DFT results

DFT (LDA) gives a sheet of SnGeO3 (P21/c) (2 layers) an ionization potential of 5.99 eV.

DFT-HSE06 gives the (010) surface of CuAlSSe (Cc) (7.6 Å film) an ionization potential of 6.27 eV.